DFT results

MgO, boron–boron complex (B_Mg–B_Mg), charge -1, spin 1/2, about C2v symmetry, nucleus: Mg with 6 O at 1.91 to 2.14 Å, 4.4 Å from the atom with the most spin, mean of 2 alike; r2SCAN on HSE06 geometries (remark: the isotropic part lacks core polarization); ²⁵Mg isotropic hyperfine coupling constant -5.56 MHz; anisotropic ²⁵Mg hyperfine coupling constant b (A∥ = a + 2b) -0.43 MHz